AgCuZnSiTe4 [I-4] / r2SCAN with spin-orbit coupling / ΔE_valley (VBM, r2SCAN): 0.000 meV
LiTiVO4 [P4322] / r2SCAN+U / volume per atom: 10 Å³ per atom
NaBiTi2O6 [R3] / hybrid DFT (HSE06) / net magnetization: 0.0 Bohr magnetons per atom
AgReO4 [I41/a] / hybrid DFT (HSE06) / formation energy: -1.2 eV/atom [measured: formation enthalpy = -176 kcal/mol, or -1.27 eV/atom (298 K)]
HfIr2 [I4_1/amd] / DFT (r2SCAN) / G-modulus: 126 GPa / elastic modulus (E): 325 GPa
HfTiC [C2/m], pair: Hf Ti / a learned potential / minimum ΔE_swap for one atom pair (MLIP energies and geometries, no DFT relaxation): -0.21 eV / energy above the parent crystal of the most favorable other chemical ordering, from a machine-learning interatomic potential in cells optimized by it and not by DFT (smallest cells, or any if clearly below the parent): -28 meV per atom
Sn4SeBr6 [Cm] / r2SCAN+rVV10 / formation energy: -0.7 eV/atom
NaMnGe2O6 [C2/c] / r2SCAN+U / net magnetization: 0.4 Bohr magnetons per atom
Mn5Ge3(10-12) surface [P6_3/mcm] / DFT (r2SCAN) (remark: on (10−12), next to Ge and Mn) / r2SCAN dissociative adsorption energy of H2 (adjacent fragments): -0.05 eV
Sr2F5 [Ibam] / r2SCAN+rVV10 / volume per atom: 14 Å³ per atom
defect chalcopyrite HgGa2Se4 [I-4] / r2SCAN, with the LDA for the positron / bulk positron lifetime: 243 ps
MgZnS2 [Pna2_1], neutral zinc vacancy, zinc-rich environment / r2SCAN+rVV10 / E_form: 4.9 eV